Calculated properties

According to r2SCAN ΔSCF on r2SCAN+rVV10 geometries, an O atom (in a molecule with no bond to the surface; bonded to H and O; accepting an H bond from O, donating an H bond to O; one of 2 alike) of intact adsorbed H2O2 on Si(100)-(2×1), with one OH and one H on each dimer, and every OH on the same side of the row (coverage 0.85 per nm²) (remark: not checked against measurements; the surface is metastable, as it has a lower form; at best metastable, as a reacted form is lower; less sure, as electrons probably drifted into a level that the hole pulls down; a charge-transfer final state, so the main line may lie higher) has an O 1s binding energy shift relative to the O atom bonded to H and O in gas-phase H<sub>2</sub>O<sub>2</sub> of -3.28 eV and a final-state (screening) part of the O 1s shift relative to O bonded to H and O in gaseous H<sub>2</sub>O<sub>2</sub> of -3.26 eV.

According to r2SCAN ΔSCF, an O atom (of a hydroxyl; neighbours Zn at 2.04 Å (which has 4 O), Ga at 2.07 Å (5 O), Zn at 2.31 Å (4 O); H at 0.988 Å; 0.99 Å from the defect) at interstitial H (charge -1; as a hydroxyl; nearest metals Zn at 2.4 Å, Ga at 2.6 Å, Zn at 2.6 Å, Ga at 2.7 Å and Zn at 2.8 Å) in amorphous In-Ga-Zn oxide (In:Ga:Zn = 1:1:4) (remark: a learned potential made the glass; the structure isn't a minimum in HSE06; it may ionize in a larger cell; metals trap two of the electrons, and in HSE06 such forms are almost never as stable as charge +1; includes a lasting rearrangement of the glass; without the cell's charged background, about 0.2 eV higher per unit of positive charge) has an O 1s core-level binding energy shift relative to the O average in the defect-free film of 0.44 eV.

According to HSE06 ΔSCF, an O atom (bonded to 4 Hf at 2.06 to 2.50 Å; 2.6 Å from the defect's centre; 4.3 Å into the amorphous HfO2 from the interface) at an O vacancy (charge 0; 5.1 Å into the amorphous HfO2 from the interface) in a stack of a-HfO<sub>2</sub> on a-Al<sub>2</sub>O<sub>3</sub> (remark: atoms' shifts narrowly missed their lab check; one small model of the interface) has an O 1s chemical shift from the average binding energy in the bulk-like region of the amorphous HfO<sub>2</sub> in the absence of the defect of -0.06 eV.

At the PBEsol ΔSCF on HSE06 geometries level, an O atom (bonded to 1 O at 1.48 Å and 2 In at 2.07 to 2.44 Å; 2.8 Å from the defect's centre; 5.8 Å into the amorphous InGa3Zn2O8 from the other interface) at interstitial O (charge 0; 6.4 Å into the amorphous InGa3Zn2O8 from the interface) in a stack of amorphous Al2O3 on amorphous InGa3Zn2O8 (remark: atoms' shifts narrowly missed their lab check; one small model of the interface; includes a wider rearrangement of the stack; atoms move off their sites; a final state kept from drawing electrons into an empty level) shows an O 1s core-level shift relative to the same atom in the defect-free structure of 1.42 eV, an O 1s ΔBE, initial-state part (with defect minus without, same atom) of 1.11 eV and a contribution of final-state screening to the oxygen 1s XPS shift compared with the same atom without the defect of 0.31 eV.

According to LAK ΔSCF on r2SCAN geometries, an O atom (neighbours Ga at 1.85 Å (which has 4 O), In at 2.24 Å (5 O), In at 2.34 Å (5 O), In at 2.54 Å (6 O); 2.3 Å from the defect) at an O vacancy holding one H (charge +1; as H on metal; the missing O was bonded to 2 In and 2 Ga; nearest metals Ga at 1.8 Å, In at 2.2 Å, Ga at 2.3 Å, In at 2.4 Å and Ga at 3.4 Å) in amorphous In-Ga-O with In:Ga = 2:1 (remark: not checked against measurements; a learned potential made the glass; the structure isn't a minimum in HSE06; without the cell's charged background, about 0.2 eV higher per unit of positive charge) has an O 1s core-level binding energy shift relative to the O average in the defect-free film of 0.24 eV.

According to HSE06 ΔSCF on r2SCAN+rVV10 geometries, an O atom (bonded to 2 Si of the surface) of adsorbed atomic O on dimerized (100) surface of Si<sub>0.5</sub>Ge<sub>0.5</sub> with (2×1) periodicity and one chlorine atom adsorbed on each dimer atom (coverage = 0.82/nm2) (remark: not checked against measurements; one random arrangement of the alloy; a bond of the surface opens) has an O 1s XPS peak shift in binding energy, referenced to O with 2 bonded H neighbours in H<sub>2</sub>O vapour of -2.78 eV.

At the r2SCAN ΔSCF level, an O atom (of a hydroxyl; neighbours In at 2.10 Å (which has 6 O), In at 2.20 Å (5 O), In at 2.32 Å (6 O); H at 0.973 Å; 0.97 Å from the defect) at interstitial H (charge +1; as a hydroxyl; nearest metals Zn at 2.3 Å, In at 2.5 Å, In at 2.5 Å, In at 2.7 Å and In at 2.8 Å) in amorphous In-Zn-O with In:Zn = 1:3 (remark: a learned potential made the glass; without the cell's charged background, about 0.2 eV higher per unit of positive charge) shows an O 1s core-level binding energy shift relative to the O average in the defect-free film of 1.84 eV.

At the r2SCAN ΔSCF on HSE06 geometries level, an O atom (bonded to 1 H at 0.97 Å, 2 Zn at 1.97 to 2.00 Å and 1 In at 2.44 Å; bonded to the added H; 1.1 Å into the amorphous InGaZnO4 from the interface) at an O vacancy with added H (charge +3; 0.3 Å into the amorphous InGaZnO4 from the interface) in a stack of amorphous SiO2 on amorphous InGaZnO4 (model 2) (remark: atoms' shifts narrowly missed their lab check; one small model of the interface; includes a wider rearrangement of the stack; atoms move off their sites; the passivant doesn't stay bonded at the defect) shows an O 1s chemical shift from the average binding energy in the bulk-like region of the amorphous InGaZnO<sub>4</sub> in the absence of the defect of 2.97 eV.

At the r2SCAN ΔSCF level, an O atom (of a hydroxyl; neighbours Ga at 1.89 Å (which has 4 O), In at 2.22 Å (6 O); H at 0.970 Å; 0.97 Å from the defect) at an O vacancy holding two H (charge +2; as one H on metal and a hydroxyl; the missing O was bonded to 1 In, 1 Ga and 1 Zn; nearest metals Zn at 1.9 Å, Ga at 1.9 Å, In at 2.3 Å, Ga at 3.3 Å and In at 3.7 Å) in non-crystalline In–Ga–Zn oxide with [In]:[Ga]:[Zn] = 3:2:1 (remark: a learned potential made the glass; without the cell's charged background, about 0.2 eV higher per unit of positive charge) shows an O 1s core-level binding energy shift relative to the O average in the defect-free film of 1.92 eV.

According to PBEsol ΔSCF on HSE06 geometries, an O atom (bonded to 1 Si at 1.58 Å and 1 Hf at 2.06 Å with an angle of 98°; 5.4 Å from the defect's centre; 0.6 Å into the amorphous SiO2 from the interface) at an O vacancy with added H (charge -1; 0.3 Å into the amorphous SiO2 from the interface) in a stack of layer of (100)-oriented o-Hf<sub>0.5</sub>Zr<sub>0.5</sub>O<sub>2</sub> with an amorphous SiO<sub>2</sub> underlayer (remark: atoms' shifts narrowly missed their lab check; one small model of the interface; the alloy is an ordered stand-in; atoms move off their sites) has an O 1s core-level shift relative to the same atom in the defect-free structure of -0.16 eV, an O 1s ΔBE, initial-state part (with defect minus without, same atom) of -0.18 eV and a contribution of final-state screening to the oxygen 1s XPS shift compared with the same atom without the defect of 0.02 eV.

At the LAK ΔSCF on r2SCAN geometries level, an O atom (neighbours In at 2.11 Å (which has 4 O), In at 2.18 Å (6 O), In at 2.19 Å (5 O), In at 2.23 Å (5 O); 2.67 Å from the defect) at an O vacancy holding one H (charge -1; as H on metal; the missing O was bonded to 3 In; nearest metals In at 1.7 Å, In at 1.9 Å, In at 2.2 Å, In at 3.3 Å and In at 3.7 Å) in amorphous In-Zn oxide (In:Zn = 2:1) (remark: not checked against measurements; a learned potential made the glass; it may ionize in a larger cell; metals trap two of the electrons, and in HSE06 such forms are almost never as stable as charge +1; without the cell's charged background, about 0.2 eV higher per unit of positive charge) shows an O 1s core-level binding energy shift relative to the O average in the defect-free film of 0.17 eV.

At the LAK ΔSCF on r2SCAN geometries level, an O atom (neighbours Ga at 1.95 Å (which has 4 O), Ga at 1.99 Å (4 O), Zn at 2.11 Å (5 O), In at 2.33 Å (5 O); 1.64 Å from the defect) at an O vacancy (charge +2; the missing O was bonded to 2 In, 1 Ga and 1 Zn; nearest metals Ga at 1.6 Å, Zn at 1.9 Å, In at 2.5 Å, In at 2.7 Å and In at 3.3 Å) in non-crystalline In–Ga–Zn oxide with [In]:[Ga]:[Zn] = 2:1:2 (remark: not checked against measurements; a learned potential made the glass; includes a lasting rearrangement of the glass; without the cell's charged background, about 0.2 eV higher per unit of positive charge) shows an O 1s core-level binding energy shift relative to the O average in the defect-free film of 0.76 eV.